DFT results

OH-terminated amorphous HfO2 (6.7 OH nm⁻²), reaction [C6H5S]* + HfCl4 → Cl* + [C6H5S]HfCl3 at a full inhibitor layer of benzenethiol (bound by PhSH + OH* → C6H5S* + H2O; 4.2 per nm²), supercell area of 1.19 nm²
functional: HSE06-D3(BJ)//r²SCAN+rVV10
remark: not checked against measurements; in the adsorbed product the ligand only bridges to the surface; one patch of a glass that a learned potential made; other bonds change too
reaction energy before product desorption, relative to the separated reactants: -0.82 eV

diamond cubic elemental silicon, (Cr_{i}–Ge_{Si}) defect complex, charge +1, spin 5/2, about C2v symmetry, nucleus: Cr with 9 Si at 2.47 to 2.76 Å and 1 Ge at 2.78 Å, part of the defect and with the most spin
functional: PBEsol on HSE06 geometries
remark: transition-metal guests' couplings missed their lab check; the orbital term is left out, and may be large
⁵³Cr isotropic hyperfine parameter a: 14.0 MHz
axial part (A∥ − A_iso)/2 of the ⁵³Cr hyperfine tensor: -0.04 MHz

Sn-doped polar orthorhombic (Pca2_1) HfO2 with Sn on 3.12% of the cation sites and uncompensated vacancies on 3.12% of the O sites, no applied stress, one SQS realization with cell contents Hf31SnO62
functional: r²SCAN
remark: not checked against measurements
lattice parameter a: 5.254 angstrom
lattice parameter b: 5.023 angstrom
lattice parameter c: 5.066 angstrom

C on Se's site in free-standing monolayer WSe2 (2H) under 2% biaxial tension
functional: rev-vdW-DF2
remark: a lower bound, as the guest's own compounds aren't counted; not checked against measurements
E_f (q = 0), W-rich, μ_C from graphite: 2.26 eV
E_f (q = 0), Se-rich, μ_C from graphite: 2.98 eV

amorphous SiO2 (4.1 OH/nm²), etch step (*O)2SiF2 + H2O(g) → (*O)SiF2(OH) + *OH (H2O breaking the Si-O back bond; once the site has reacted with 1 HF), initial first coordination shell of one Si: F at 1.57, 1.57 Å and O at 1.61, 1.61 Å, in-plane cell area 1.45 nm²
functional: r²SCAN+rVV10
remark: one patch of a glass that a learned potential made; one site of one small amorphous model; the surface is metastable, as it has a lower form
silicon-oxygen distance in the transition-state geometry, for the bond that forms: 1.74 angstrom
oxygen-hydrogen distance in the transition-state geometry, for the bond that forms: 1.27 angstrom
O-H separation at the saddle point (bond broken in the reaction): 1.17 angstrom
Si-O separation at the saddle point (bond broken in the reaction): 1.91 angstrom
ν_imag of the transition state (lower bound): 1048 cm^-1

otherwise clean germanium (001)-(2×1) surface, reaction BH* → B* + H* (decomposition of an adsorbed fragment; the group's H moves to a surface Ge atom that is two bonds from its site) bridging the two atoms of one dimer (Ge and Ge), surface supercell of 2.56 nm²
functional: HSE06-D3(BJ)//r²SCAN+rVV10
remark: not checked against measurements
reaction energy (negative = exothermic): 0.31 eV

amorphous Si3N4, surface groups: 4.3 NH2/nm² + 4.3 NH/nm², reaction N-H* + Ru(tmm)(CO)3 → N-Ru(CO)3(tmm·H)* (Ru(tmm)(CO)3 = tricarbonyl(trimethylenemethane)ruthenium) at a full inhibitor layer of butyltrihydroxysilane (bound by Si(nBu)(OH)3 + NH2* → SiC4H11O3* + NH3; 3.4 per nm²), less one molecule per cell,, A = 1.16 nm², P = 10 Pa
functional: transition-state theory on ωB97M-V//r²SCAN+rVV10
remark: not checked against measurements; its edge-sharing tetrahedra may be unusually reactive; one patch of a glass that a learned potential made; the product can fall back, so it assumes a further step that takes 1 s; the reference layer relaxed to a lower form; the slab has a lower form; with estimated vibrations
log10 of the net rate per site in s⁻¹ at 150 °C, ignoring competing reactions: -19.3
log10 of the net rate per site in s⁻¹ at 250 °C, ignoring competing reactions: -18.2
log10 of the net rate per site in s⁻¹ at 350 °C, ignoring competing reactions: -17.4

Ru(0001), with a quarter layer of O in hcp hollows (2×2), F atom (bonded to W, and to Ru of the surface; one of 2 alike) of intact adsorbed WF6, coverage 0.99 per nm²
functional: r²SCAN ΔSCF on r²SCAN+rVV10 geometries
remark: its lab check passed, but had no case like this; partly dissociated, with a bond stretched by over 18%; a bond of the surface opens
BE(F 1s) relative to the Fermi edge with single-line experimental calibration: 683.30 eV